{"formula": "(100) tetragonal LaPtRhGe₂ surface", "sg": "P4/nmm, #129", "case": "d_slab = 4.3 Å", "xc": "BEEF-vdW", "remark": "doubtful: it includes the strain energy of another functional's geometry", "surface energy [J/m²]": 1.15}
{"formula": "chalcopyrite CuGaSe2", "sg": "I-42d", "case": "(110) surface, 4.0 Å film", "xc": "PBEsol+D3", "surface energy [J/m²]": 0.63}